{"formula": "I41/amd TiO2 (anatase) as a freestanding (112) slab 6 cation layers thick", "case": "biaxially strained by -2%, no adsorbates", "xc": "LDA on r²SCAN+rVV10 geometries", "remark": "not checked against measurements; these methods wrongly put other TiO2 phases below rutile", "energy relative to the bulk rutile (P42/mnm) phase without strain [meV per cation]": 305.8, "energy of the equally strained crystal that it was cut from relative to the bulk rutile (P42/mnm) phase without strain [meV per cation]": -33.1}